Simulation summary

RPBE on rescaled r2SCAN geometries run on tungsten disilicide (WSi₂) (I4/mmm), freestanding 1.14-nm-thick (110)-oriented thin film, slab of 5 atomic layers, ordered Cl adlayer (5.6 atoms/nm²) on the top surface (remark: not checked against measurements) finished: adsorption energy per Cl atom relative to ½ Cl₂ (negative = bound, no ZPE) = -1.92 eV